Simulation summary

| Formula | Case | Method | Remark | Molecular ΔE_ads (negative for binding) [eV] |
|---|---|---|---|---|
| amorphous TiO₂ with 4.1 OH per nm², functionalized through O-H* + Ru(cymene)(chd) → O-Ru(cymene)(chd·H)*, chd = cyclohexadiene | H2 adsorbed, 1.46 nm² surface unit cell | r2SCAN+rVV10 | not checked against measurements; one patch of a glass that a learned potential made | -0.09 |